Computed values

- post-aragonite SrCO3 (space group Pmmn), holes: r2SCAN + SOC Seebeck coefficient at 600 K (doping 1e+18 per cm³) 725 μV/K, Seebeck coefficient at 600 K (doping 1e+19 per cm³) 527 μV/K, Seebeck coefficient at 600 K (doping 1e+20 per cm³) 331 μV/K, Seebeck coefficient at 600 K (doping 1e+21 per cm³) 154 μV/K